Relaxed structures from a DFT study of N on O's site next to N on O's site in Y2O3 (Ia-3)

They can include metastable forms and reference structures, such as a clean host or a free molecule. Learned potentials proposed many of the starting structures, and made any amorphous part.

A periodic cell (N2O94Y64, charge +3, net moment 1 μB), relaxed in DD-r2SCAN (26.7% exact exchange):
160
Lattice="0 -10.5661 -10.5661 10.5661 0 10.5661 -10.5661 -10.5661 0" pbc="T T T"
O -1.614 -11.832 -9.413
O -4.133 -14.25 -9.293
O -6.556 -16.992 -8.946
Y -7.925 -18.504 -7.913
Y -4.931 -15.869 -7.936
Y -2.646 -13.206 -7.945
Y -0.345 -10.568 -7.922
O -6.529 -14.622 -6.857
O 1.26 -9.419 -6.882
O -4.184 -11.772 -6.821
O -6.442 -19.537 -6.554
O -4.122 -17.454 -6.553
O -1.208 -12.165 -6.555
O -8.969 -17.116 -6.428
O -3.632 -14.617 -6.441
O -1.622 -9.306 -6.44
Y 0 -7.943 -5.613
Y -5.125 -13.383 -5.525
Y -2.62 -16.219 -5.277
Y -7.915 -15.523 -5.276
Y -2.655 -10.911 -5.27
Y 2.642 -10.237 -5.283
Y -5.28 -18.512 -4.951
Y -0.007 -13.205 -4.944
O -3.658 -19.875 -4.121
O -6.878 -17.13 -4.131
O -1.612 -14.584 -4.121
O 1.598 -11.84 -4.119
O -3.693 -9.304 -4.116
O -1.147 -17.46 -4.014
O -6.407 -14.319 -3.961
O -4.118 -12.187 -3.988
O 1.158 -8.971 -4.011
O -1.163 -6.883 -4.014
O -4.003 -17.02 -3.688
O 1.266 -14.688 -3.681
O -9.317 -14.602 -3.711
O -1.273 -11.714 -3.688
O 4.024 -9.426 -3.684
Y 2.645 -7.942 -2.65
Y -2.655 -18.478 -2.641
Y -5.582 -15.908 -2.618
Y -0.34 -15.84 -2.642
Y -2.617 -13.204 -2.617
Y 2.635 -13.203 -2.633
Y -4.94 -10.57 -2.628
Y 0.342 -10.567 -2.642
Y 5.63 -10.568 -2.641
Y -2.637 -7.931 -2.63
Y -0.35 -5.302 -2.632
Y -7.862 -13.366 -2.497
O -1.282 -19.973 -1.582
O 1.267 -16.995 -1.584
O -4.002 -14.698 -1.595
O -6.566 -11.761 -1.636
O 4.024 -11.719 -1.554
O -1.27 -9.404 -1.604
O 1.274 -6.422 -1.626
O -9.407 -12.159 -1.379
O -1.149 -14.251 -1.263
O -4.138 -8.964 -1.267
O 6.448 -8.964 -1.268
O 4.122 -6.899 -1.267
O -1.149 -3.683 -1.278
O -1.601 -17.119 -1.155
O 1.159 -12.159 -1.248
O 6.901 -11.832 -1.152
O -1.6 -6.542 -1.162
O -6.848 -14.616 -1.111
O 3.69 -14.573 -1.128
O -3.685 -11.825 -1.15
O 1.602 -9.296 -1.141
Y -0.008 -7.927 -0.355
Y -0.011 -18.454 -0.305
Y -5.244 -13.205 -0.325
Y 5.289 -13.203 -0.33
Y 2.655 -16.204 0
Y -2.636 -15.512 0.004
Y -7.911 -10.903 -0.002
Y 2.631 -10.9 0.004
Y -2.644 -10.213 -0.003
Y 7.925 -10.221 0.003
Y 2.631 -5.641 0.001
Y -2.641 -4.938 -0.001
Y -0.031 -13.201 0.33
Y 5.297 -7.892 0.313
Y -0.005 -2.637 0.331
Y -5.278 -7.929 0.351
O 1.588 -14.602 1.131
O -1.599 -11.826 1.147
O -6.888 -9.296 1.145
O 3.709 -9.282 1.139
O 1.594 -4.007 1.128
O 6.889 -6.552 1.158
O -3.683 -6.544 1.155
O 1.157 -17.448 1.277
O -4.124 -14.252 1.269
O -6.438 -12.16 1.252
O -1.151 -8.962 1.261
O 9.405 -8.963 1.273
O 1.151 -6.872 1.254
O 4.13 -12.155 1.382
O -1.266 -14.692 1.605
O 1.287 -11.755 1.641
O -4.016 -9.406 1.599
O 6.568 -9.408 1.592
O 4.017 -6.43 1.588
O -1.271 -4.102 1.597
O 1.261 -1.153 1.557
Y 2.591 -13.35 2.508
Y 5.028 -10.483 2.544
Y 0.315 -15.891 2.637
Y -2.663 -13.203 2.623
Y -5.625 -10.567 2.643
Y -0.353 -10.568 2.621
Y -2.651 -7.93 2.625
Y 2.629 -7.875 2.561
Y 7.944 -7.909 2.645
Y 0.34 -5.259 2.634
Y 5.625 -5.275 2.643
Y 2.649 -2.638 2.633
O 1.258 -9.357 3.642
O -4.008 -11.712 3.69
O -1.262 -6.438 3.67
O 9.293 -6.445 3.689
O 4.018 -4.122 3.682
O 1.158 -14.268 3.984
O -1.162 -12.185 3.993
O 4.158 -8.997 3.987
O 6.431 -6.896 4.015
O 1.152 -3.678 4.005
O -1.598 -9.303 4.111
O 1.617 -6.571 4.125
O 6.894 -4.018 4.124
O 3.685 -1.274 4.12
N 3.159 -12.103 4.902
Y -0.06 -7.884 4.906
Y 5.29 -2.639 4.945
Y -2.629 -10.908 5.271
Y 2.623 -9.777 5.27
Y 7.902 -5.652 5.276
Y 2.641 -4.931 5.283
Y -0.154 -13.364 5.54
Y 5.332 -7.889 5.658
N 2.439 -12.118 5.816
O 3.664 -6.567 6.442
O 8.925 -4.041 6.428
O 1.11 -9 6.577
O 4.131 -3.676 6.561
O 6.494 -1.599 6.557
O -1.091 -11.765 6.825
O 4.006 -9.362 6.908
O 6.542 -6.439 6.893
Y 4.942 -5.259 7.93
Y 7.928 -2.639 7.947
Y 0.259 -10.48 8.036
Y 2.652 -7.876 7.999
O 6.555 -4.101 8.965
O 4.129 -6.872 9.31
O 1.578 -9.279 9.433

A periodic cell (N2O94Y64, charge +2, net moment 2 μB), relaxed in DD-r2SCAN (26.7% exact exchange):
160
Lattice="0 -10.5661 -10.5661 10.5661 0 10.5661 -10.5661 -10.5661 0" pbc="T T T"
O -1.617 -11.835 -9.413
O -4.134 -14.252 -9.29
O -6.554 -17.008 -8.95
Y -7.926 -18.512 -7.918
Y -4.941 -15.865 -7.926
Y -2.658 -13.21 -7.932
Y -0.351 -10.574 -7.926
O -6.546 -14.666 -6.876
O 1.259 -9.434 -6.884
O -4.163 -11.753 -6.838
O -6.44 -19.544 -6.555
O -1.205 -12.17 -6.554
O -4.124 -17.456 -6.55
O -8.969 -17.146 -6.433
O -3.671 -14.597 -6.426
O -1.624 -9.314 -6.445
Y -0.004 -7.95 -5.616
Y -5.219 -13.32 -5.544
Y -2.634 -16.206 -5.279
Y -7.926 -15.537 -5.282
Y -2.663 -10.916 -5.274
Y 2.641 -10.239 -5.282
Y -5.282 -18.516 -4.949
Y -0.009 -13.204 -4.941
O -3.661 -19.88 -4.12
O -6.882 -17.146 -4.132
O -1.608 -14.584 -4.123
O 1.597 -11.841 -4.118
O -3.69 -9.301 -4.12
O -1.149 -17.457 -4.013
O -6.399 -14.338 -3.979
O -4.13 -12.185 -3.996
O 1.155 -8.978 -4.01
O -1.162 -6.889 -4.015
O -4.006 -17.026 -3.686
O -9.305 -14.666 -3.689
O 1.265 -14.686 -3.679
O -1.278 -11.717 -3.687
O 4.022 -9.434 -3.681
Y -2.653 -18.481 -2.646
Y -5.596 -15.903 -2.627
Y -0.344 -15.84 -2.64
Y -7.855 -13.309 -2.59
Y -2.632 -13.208 -2.627
Y 2.636 -13.203 -2.63
Y -4.941 -10.565 -2.633
Y 0.339 -10.572 -2.638
Y 5.631 -10.574 -2.639
Y -2.637 -7.929 -2.631
Y 2.64 -7.946 -2.647
Y -0.345 -5.299 -2.638
O -1.276 -19.978 -1.588
O 1.266 -16.991 -1.585
O -4.01 -14.701 -1.598
O -6.556 -11.745 -1.627
O 4.022 -11.72 -1.551
O -1.27 -9.408 -1.601
O 1.268 -6.442 -1.615
O -9.406 -12.161 -1.389
O -1.156 -14.25 -1.265
O 1.157 -12.167 -1.251
O -4.133 -8.965 -1.266
O 6.446 -8.965 -1.269
O 4.117 -6.898 -1.267
O -1.151 -3.686 -1.274
O -1.604 -17.12 -1.155
O -3.685 -11.83 -1.152
O 6.898 -11.835 -1.152
O -1.603 -6.547 -1.156
O -6.871 -14.597 -1.149
O 3.689 -14.573 -1.132
O 1.599 -9.306 -1.141
Y -0.008 -18.462 -0.315
Y -5.262 -13.209 -0.337
Y 5.285 -13.205 -0.322
Y -0.006 -7.929 -0.348
Y 2.652 -16.196 0.011
Y -2.643 -15.511 0.001
Y -7.913 -10.908 -0.013
Y 2.627 -10.908 0.014
Y -2.643 -10.219 0.001
Y 7.923 -10.223 0.001
Y 2.629 -5.629 -0.009
Y -2.643 -4.939 0.001
Y -0.024 -13.209 0.339
Y -5.279 -7.928 0.35
Y 5.289 -7.895 0.316
Y -0.005 -2.638 0.324
O 1.586 -14.597 1.15
O -6.885 -9.306 1.142
O 3.699 -9.281 1.142
O 1.591 -4.006 1.133
O -1.6 -11.83 1.154
O 6.884 -6.554 1.157
O -3.682 -6.547 1.158
O 1.164 -17.464 1.268
O -4.129 -14.25 1.267
O -6.442 -12.167 1.252
O -1.152 -8.965 1.267
O 9.401 -8.965 1.27
O 1.153 -6.871 1.259
O 4.12 -12.161 1.39
O -1.275 -14.701 1.599
O 1.27 -11.745 1.629
O -4.015 -9.408 1.602
O 6.557 -9.411 1.589
O 4.015 -6.425 1.586
O -1.273 -4.103 1.599
O 1.258 -1.154 1.552
Y 0.31 -15.903 2.628
Y 2.57 -13.309 2.591
Y -2.653 -13.208 2.629
Y -5.624 -10.572 2.639
Y -0.344 -10.564 2.634
Y 5.011 -10.487 2.557
Y -2.648 -7.929 2.632
Y 2.63 -7.878 2.587
Y 7.933 -7.915 2.647
Y 0.339 -5.259 2.636
Y 5.624 -5.274 2.642
Y 2.644 -2.637 2.631
O -4.008 -11.717 3.688
O 1.264 -9.347 3.653
O 9.287 -6.46 3.688
O -1.266 -6.434 3.676
O 4.016 -4.12 3.68
O 1.113 -14.339 3.981
O -1.156 -12.185 3.997
O 4.154 -9.004 3.997
O 6.429 -6.891 4.014
O 1.151 -3.669 4.007
O -1.596 -9.301 4.122
O 1.612 -6.549 4.124
O 6.889 -4.018 4.125
O 3.684 -1.275 4.119
N 3.066 -12.163 4.817
Y -0.039 -7.89 4.914
Y 5.29 -2.639 4.942
Y -2.623 -10.916 5.275
Y 2.64 -9.899 5.284
Y 7.915 -5.64 5.28
Y 2.64 -4.923 5.284
Y -0.067 -13.32 5.546
Y 5.32 -7.89 5.654
N 2.214 -12.162 5.751
O 3.669 -6.549 6.443
O 8.951 -4.031 6.428
O 1.126 -9.004 6.571
O 4.13 -3.669 6.56
O 6.486 -1.603 6.555
O -1.122 -11.753 6.839
O 4.016 -9.347 6.914
O 6.546 -6.434 6.892
Y 4.942 -5.259 7.931
Y 7.939 -2.644 7.934
Y 0.27 -10.487 8.01
Y 2.65 -7.878 7.98
O 6.554 -4.103 8.968
O 4.128 -6.871 9.308
O 1.581 -9.281 9.425

A periodic cell (N2O94Y64, charge +4), relaxed in r2SCAN:
160
Lattice="0 -10.6089 -10.6089 10.6089 0 10.6089 -10.6089 -10.6089 0" pbc="T T T"
O -1.624 -11.874 -9.452
O -4.166 -14.298 -9.337
O -6.595 -17.046 -8.966
Y -4.9 -15.972 -7.996
Y -2.634 -13.253 -7.989
Y -0.344 -10.596 -7.957
Y -7.931 -18.602 -7.948
O -6.641 -14.633 -7.013
O -4.158 -11.807 -6.87
O 1.268 -9.408 -6.892
O -6.466 -19.614 -6.581
O -4.124 -17.544 -6.599
O -1.195 -12.212 -6.582
O -9.083 -17.008 -6.547
O -3.672 -14.685 -6.477
O -1.62 -9.339 -6.452
Y -5.118 -13.392 -5.599
Y -0.023 -7.962 -5.631
Y -2.621 -16.292 -5.302
Y -7.83 -15.662 -5.294
Y -2.65 -10.952 -5.289
Y 2.653 -10.273 -5.289
Y -5.275 -18.594 -4.982
Y -0.004 -13.259 -4.952
O -3.673 -19.95 -4.179
O -6.896 -17.197 -4.181
O -1.619 -14.641 -4.149
O -6.441 -14.321 -4.075
O 1.621 -11.891 -4.099
O -3.704 -9.346 -4.132
O -1.159 -17.532 -4.043
O -9.324 -14.731 -3.968
O -4.139 -12.243 -4.022
O 1.157 -8.984 -4.028
O -1.175 -6.898 -4.037
O -4.03 -17.079 -3.714
O 1.272 -14.743 -3.653
O -1.278 -11.756 -3.695
O 4.038 -9.434 -3.707
Y -2.66 -18.562 -2.668
Y -0.36 -15.916 -2.656
Y -7.931 -13.263 -2.654
Y 5.659 -10.591 -2.682
Y 2.655 -7.961 -2.653
Y -0.332 -5.31 -2.69
Y -5.621 -15.922 -2.638
Y -2.633 -13.258 -2.63
Y 2.613 -13.241 -2.591
Y -4.948 -10.614 -2.626
Y 0.334 -10.598 -2.649
Y -2.636 -7.971 -2.645
O -1.276 -20.075 -1.634
O 1.259 -17.092 -1.618
O -4.042 -14.749 -1.617
O -6.587 -11.785 -1.632
O 4.045 -11.743 -1.623
O -1.271 -9.438 -1.601
O 1.288 -6.425 -1.645
O -1.171 -14.322 -1.27
O -9.444 -12.242 -1.305
O -4.141 -8.997 -1.266
O 6.466 -8.99 -1.293
O 4.147 -6.893 -1.294
O -1.145 -3.701 -1.305
O -1.622 -17.199 -1.163
O -6.928 -14.634 -1.199
O 1.14 -12.183 -1.235
O 6.981 -11.848 -1.22
O 1.618 -9.308 -1.159
O -1.593 -6.562 -1.185
O -3.695 -11.884 -1.145
O 3.546 -14.425 -0.602
Y -0.036 -18.613 -0.394
Y 5.432 -13.193 -0.403
Y -5.313 -13.261 -0.342
Y 0.003 -7.94 -0.347
Y 2.619 -16.38 -0.018
Y -2.699 -15.585 -0.015
Y -7.95 -10.962 0.009
Y 2.681 -10.892 -0.045
Y -2.63 -10.279 0.006
Y 7.973 -10.25 -0.028
Y 2.645 -5.63 -0.004
Y -2.627 -4.965 -0.017
Y -0.049 -13.295 0.34
Y -5.277 -7.977 0.349
Y 5.305 -7.909 0.301
Y 0.005 -2.652 0.34
O 1.154 -17.671 1.234
O 1.402 -14.854 1.192
O 4.339 -12.069 1.222
O -1.562 -11.898 1.173
O -6.908 -9.322 1.156
O 3.711 -9.291 1.155
O -3.678 -6.586 1.15
O 6.9 -6.58 1.17
O 1.604 -4.023 1.164
O -4.174 -14.309 1.275
O -6.473 -12.214 1.274
O -1.104 -9.042 1.274
O 9.432 -8.985 1.272
O 1.17 -6.912 1.275
O -1.338 -14.795 1.613
O 1.458 -11.99 1.6
O -4.017 -9.459 1.603
O 6.592 -9.431 1.571
O 4.02 -6.452 1.604
O -1.285 -4.139 1.602
O 1.266 -1.151 1.604
Y 3.03 -13.654 1.801
Y 0.17 -16.195 2.452
Y -2.687 -13.285 2.645
Y -0.277 -10.659 2.639
Y 5.071 -10.493 2.563
Y -2.617 -7.998 2.634
Y 2.651 -7.933 2.638
Y -5.643 -10.626 2.653
Y 7.921 -7.971 2.663
Y 0.352 -5.294 2.655
Y 5.621 -5.298 2.664
Y 2.647 -2.652 2.669
O -4.024 -11.779 3.7
O 1.291 -9.462 3.705
O -1.264 -6.488 3.68
O 9.267 -6.512 3.708
O 4.016 -4.144 3.749
O -1.088 -12.31 4.008
O 6.419 -6.936 4.033
O 1.151 -3.699 4.049
N 2.116 -12.411 4.093
N 3.216 -12.247 4.083
O -1.567 -9.398 4.101
O 4.134 -9.163 4.075
O 1.62 -6.588 4.157
O 6.894 -4.033 4.156
O 3.699 -1.274 4.156
Y -0.028 -7.939 4.93
Y 5.286 -2.655 4.993
Y -2.671 -10.95 5.274
Y 7.929 -5.648 5.3
Y 2.639 -4.959 5.338
Y 2.558 -10.056 5.453
Y -0.093 -13.152 5.741
Y 5.317 -7.978 5.659
O 9.004 -4.01 6.439
O 1.644 -11.818 6.461
O 3.712 -6.593 6.472
O 1.146 -8.933 6.611
O 6.482 -1.605 6.57
O 4.148 -3.704 6.702
O -1.254 -11.763 6.905
O 6.572 -6.471 6.914
O 4.025 -9.424 6.969
Y 5.021 -5.349 7.929
Y 7.954 -2.659 7.939
Y 0.353 -10.596 8.005
Y 2.669 -7.925 7.997
O 6.565 -4.132 8.99
O 4.157 -6.857 9.347
O 1.614 -9.348 9.44

A periodic cell (N2O94Y64, charge +3, net moment 1 μB), relaxed in r2SCAN:
160
Lattice="0 -10.6089 -10.6089 10.6089 0 10.6089 -10.6089 -10.6089 0" pbc="T T T"
O -1.62 -11.882 -9.454
O -4.152 -14.308 -9.329
O -6.584 -17.06 -8.983
Y -4.953 -15.934 -7.969
Y -2.658 -13.258 -7.979
Y -0.346 -10.61 -7.954
Y -7.958 -18.578 -7.944
O -6.558 -14.688 -6.885
O 1.267 -9.459 -6.91
O -4.199 -11.819 -6.848
O -6.467 -19.615 -6.583
O -4.141 -17.524 -6.582
O -1.212 -12.214 -6.584
O -9.005 -17.187 -6.45
O -3.646 -14.674 -6.465
O -1.628 -9.341 -6.463
Y -0.001 -7.975 -5.635
Y -5.149 -13.437 -5.547
Y -2.63 -16.284 -5.298
Y -7.945 -15.586 -5.297
Y -2.667 -10.955 -5.292
Y 2.652 -10.279 -5.305
Y -5.302 -18.587 -4.972
Y -0.008 -13.258 -4.965
O -3.673 -19.953 -4.14
O -6.906 -17.204 -4.15
O -1.618 -14.642 -4.14
O 1.603 -11.889 -4.138
O -3.709 -9.34 -4.135
O -1.148 -17.532 -4.028
O -6.425 -14.385 -3.973
O -4.137 -12.236 -4.002
O 1.16 -9.007 -4.025
O -1.166 -6.909 -4.029
O -4.016 -17.089 -3.702
O -9.351 -14.653 -3.727
O 1.272 -14.748 -3.696
O -1.281 -11.759 -3.704
O 4.038 -9.467 -3.699
Y -2.665 -18.553 -2.653
Y -0.34 -15.904 -2.653
Y 0.341 -10.61 -2.653
Y 5.652 -10.61 -2.651
Y 2.655 -7.975 -2.662
Y -5.601 -15.974 -2.627
Y -2.629 -13.258 -2.629
Y 2.645 -13.255 -2.645
Y -4.961 -10.612 -2.639
Y -2.649 -7.962 -2.643
Y -0.35 -5.322 -2.643
Y -7.89 -13.417 -2.505
O -1.287 -20.058 -1.588
O 1.275 -17.061 -1.591
O -4.014 -14.76 -1.599
O -6.592 -11.804 -1.639
O 4.037 -11.763 -1.562
O -1.277 -9.443 -1.611
O 1.282 -6.444 -1.634
O -9.447 -12.209 -1.383
O -1.151 -14.309 -1.27
O 1.161 -12.208 -1.257
O -4.156 -9 -1.275
O 6.473 -9.001 -1.275
O 4.139 -6.929 -1.273
O -1.152 -3.698 -1.286
O -1.607 -17.191 -1.158
O -3.699 -11.874 -1.153
O 6.928 -11.882 -1.154
O -1.606 -6.568 -1.167
O -6.872 -14.674 -1.111
O 3.705 -14.63 -1.133
O 1.608 -9.331 -1.144
Y -0.009 -7.959 -0.356
Y -0.009 -18.529 -0.305
Y -5.263 -13.257 -0.324
Y 5.309 -13.256 -0.33
Y 2.667 -16.268 0
Y -2.645 -15.577 0.005
Y -7.943 -10.945 0
Y 2.642 -10.942 0.004
Y -2.655 -10.254 -0.004
Y 7.957 -10.264 0.004
Y 2.642 -5.663 0.002
Y -2.652 -4.958 -0.002
Y -0.031 -13.253 0.331
Y 5.317 -7.925 0.315
Y -0.004 -2.647 0.331
Y -5.3 -7.961 0.351
O 1.597 -14.656 1.135
O -1.607 -11.876 1.149
O -6.916 -9.331 1.149
O 3.722 -9.317 1.142
O 1.6 -4.022 1.131
O -3.698 -6.572 1.157
O 6.916 -6.582 1.161
O 1.16 -17.517 1.284
O -4.142 -14.31 1.277
O -6.462 -12.209 1.26
O -1.155 -8.997 1.266
O 9.444 -9 1.28
O 1.154 -6.9 1.26
O 4.149 -12.205 1.387
O -1.272 -14.753 1.611
O 1.291 -11.798 1.646
O 6.595 -9.45 1.6
O -4.031 -9.445 1.605
O 4.03 -6.455 1.596
O -1.279 -4.12 1.603
O 1.268 -1.155 1.565
Y 2.599 -13.398 2.522
Y 0.316 -15.953 2.649
Y -2.673 -13.257 2.634
Y -0.355 -10.609 2.63
Y 5.046 -10.527 2.557
Y -2.662 -7.961 2.636
Y 2.638 -7.907 2.575
Y 0.34 -5.279 2.645
Y 2.66 -2.648 2.644
Y -5.647 -10.609 2.654
Y 7.975 -7.942 2.656
Y 5.646 -5.296 2.654
O -4.022 -11.757 3.705
O 1.261 -9.396 3.656
O -1.269 -6.462 3.685
O 9.328 -6.47 3.703
O 4.033 -4.139 3.696
O 1.159 -14.327 3.999
O -1.165 -12.232 4.006
O 4.17 -9.037 4.006
O 6.453 -6.925 4.029
O 1.154 -3.69 4.019
O -1.606 -9.338 4.129
O 1.622 -6.595 4.142
O 6.921 -4.032 4.142
O 3.7 -1.28 4.139
N 3.174 -12.175 4.906
Y -0.059 -7.917 4.926
Y 5.311 -2.649 4.965
Y -2.64 -10.95 5.292
Y 2.629 -9.842 5.29
Y 7.932 -5.675 5.297
Y 2.651 -4.95 5.304
Y -0.154 -13.413 5.564
Y 5.349 -7.923 5.679
N 2.493 -12.188 5.866
O 8.961 -4.053 6.449
O 3.679 -6.592 6.467
O 1.115 -9.038 6.602
O 4.149 -3.689 6.589
O 6.518 -1.605 6.585
O -1.099 -11.81 6.852
O 4.019 -9.403 6.935
O 6.569 -6.463 6.92
Y 2.663 -7.909 8.027
Y 4.962 -5.28 7.961
Y 7.96 -2.647 7.98
Y 0.261 -10.524 8.067
O 6.584 -4.119 8.999
O 4.147 -6.901 9.344
O 1.586 -9.314 9.473

A periodic cell (N2O94Y64, charge +2, net moment 2 μB), relaxed in r2SCAN:
160
Lattice="0 -10.6089 -10.6089 10.6089 0 10.6089 -10.6089 -10.6089 0" pbc="T T T"
O -1.624 -11.885 -9.453
O -4.153 -14.311 -9.326
O -6.582 -17.075 -8.986
Y -4.961 -15.93 -7.959
Y -2.669 -13.263 -7.965
Y -0.352 -10.616 -7.958
Y -7.958 -18.587 -7.95
O -6.575 -14.728 -6.904
O -4.177 -11.8 -6.866
O 1.266 -9.474 -6.912
O -6.464 -19.623 -6.583
O -4.143 -17.527 -6.578
O -1.208 -12.219 -6.582
O -9.006 -17.217 -6.457
O -3.685 -14.654 -6.45
O -1.631 -9.349 -6.469
Y -5.24 -13.373 -5.567
Y -0.004 -7.982 -5.638
Y -2.644 -16.271 -5.3
Y -7.958 -15.6 -5.304
Y -2.674 -10.959 -5.296
Y 2.651 -10.281 -5.304
Y -5.303 -18.591 -4.97
Y -0.009 -13.258 -4.962
O -6.91 -17.217 -4.151
O -3.676 -19.958 -4.139
O -1.614 -14.642 -4.142
O 1.604 -11.891 -4.137
O -3.704 -9.336 -4.139
O -1.151 -17.528 -4.027
O -6.423 -14.396 -3.994
O -4.149 -12.234 -4.01
O 1.157 -9.014 -4.024
O -1.164 -6.917 -4.03
O -4.02 -17.092 -3.701
O -9.341 -14.728 -3.704
O 1.272 -14.747 -3.694
O -1.285 -11.762 -3.702
O 4.036 -9.474 -3.696
Y -2.664 -18.556 -2.657
Y -0.344 -15.905 -2.651
Y 2.651 -7.978 -2.658
Y -5.617 -15.967 -2.638
Y -7.889 -13.362 -2.598
Y -2.643 -13.261 -2.638
Y 2.647 -13.256 -2.641
Y -4.962 -10.607 -2.643
Y 0.339 -10.614 -2.648
Y 5.653 -10.616 -2.65
Y -2.648 -7.961 -2.642
Y -0.345 -5.321 -2.649
O -1.282 -20.061 -1.595
O 1.273 -17.057 -1.591
O -4.025 -14.762 -1.605
O -6.583 -11.79 -1.632
O 4.037 -11.766 -1.558
O -1.277 -9.448 -1.607
O 1.275 -6.466 -1.621
O -9.447 -12.211 -1.395
O -1.159 -14.307 -1.272
O 1.159 -12.216 -1.258
O -4.151 -9.001 -1.272
O 6.47 -9.001 -1.276
O 4.135 -6.926 -1.274
O -1.154 -3.702 -1.281
O -1.61 -17.192 -1.158
O -6.899 -14.655 -1.151
O -3.7 -11.88 -1.155
O 6.926 -11.885 -1.155
O -1.61 -6.576 -1.159
O 3.704 -14.63 -1.135
O 1.606 -9.342 -1.144
Y -0.007 -18.537 -0.315
Y -5.282 -13.262 -0.337
Y 5.307 -13.258 -0.323
Y -0.007 -7.961 -0.349
Y 2.663 -16.261 0.01
Y -2.653 -15.575 0.001
Y -7.945 -10.951 -0.013
Y 2.638 -10.951 0.014
Y -2.654 -10.261 0.001
Y 7.955 -10.266 0.001
Y 2.639 -5.652 -0.009
Y -2.653 -4.96 0.001
Y -0.024 -13.261 0.339
Y 5.309 -7.927 0.317
Y -0.004 -2.649 0.324
Y -5.3 -7.961 0.35
O -6.913 -9.342 1.145
O 3.713 -9.316 1.145
O 1.598 -4.021 1.136
O 1.592 -14.654 1.152
O -1.607 -11.88 1.156
O -3.697 -6.576 1.16
O 6.912 -6.583 1.16
O 1.167 -17.535 1.275
O -4.148 -14.307 1.274
O -6.466 -12.216 1.26
O -1.155 -9.001 1.274
O 9.441 -9.001 1.277
O 1.155 -6.899 1.266
O 4.14 -12.21 1.396
O -1.282 -14.762 1.606
O 1.276 -11.79 1.634
O 6.585 -9.452 1.596
O -4.03 -9.448 1.609
O 4.029 -6.448 1.593
O -1.28 -4.121 1.606
O 1.265 -1.156 1.559
Y 0.31 -15.967 2.639
Y 2.582 -13.362 2.6
Y -2.664 -13.261 2.64
Y -5.646 -10.614 2.65
Y -0.345 -10.607 2.644
Y 5.031 -10.53 2.569
Y -2.659 -7.961 2.643
Y 2.64 -7.91 2.599
Y 0.339 -5.28 2.647
Y 2.655 -2.647 2.642
Y 7.966 -7.947 2.658
Y 5.646 -5.296 2.653
O -4.022 -11.762 3.703
O 1.27 -9.387 3.667
O -1.272 -6.459 3.69
O 9.322 -6.484 3.702
O 4.03 -4.138 3.695
O 1.116 -14.396 3.996
O -1.158 -12.234 4.011
O 4.171 -9.039 4.013
O 6.453 -6.92 4.028
O 1.154 -3.683 4.021
O -1.603 -9.336 4.14
O 1.618 -6.576 4.142
O 6.916 -4.033 4.143
O 3.698 -1.282 4.138
N 3.076 -12.221 4.83
Y -0.038 -7.923 4.934
Y 5.311 -2.649 4.963
Y -2.634 -10.959 5.297
Y 2.651 -9.947 5.305
Y 7.947 -5.662 5.302
Y 2.651 -4.944 5.305
Y -0.067 -13.373 5.569
Y 5.34 -7.923 5.676
N 2.226 -12.22 5.781
O 3.684 -6.576 6.468
O 8.987 -4.045 6.452
O 1.131 -9.039 6.597
O 4.149 -3.683 6.589
O 6.51 -1.61 6.584
O -1.13 -11.8 6.867
O 4.032 -9.387 6.943
O 6.574 -6.459 6.92
Y 0.271 -10.53 8.041
Y 2.662 -7.91 8.012
Y 4.963 -5.28 7.963
Y 7.971 -2.654 7.967
O 6.582 -4.121 9.004
O 4.147 -6.899 9.344
O 1.589 -9.316 9.466
